m-HfO2, yttrium-yttrium pair (Y_Hf–Y_Hf), charge -1, spin 1/2, about C1 symmetry, nucleus: O with 1 Hf at 2.09 Å and 2 Y at 2.26 to 2.33 Å, with the most spin
functional: r2SCAN on HSE06 geometries
remark: a lower, rearranged state exists
e²qQ/h for ¹⁷O: -12.9 MHz
spin density integrated over the atom's Voronoi cell: 0.707 electrons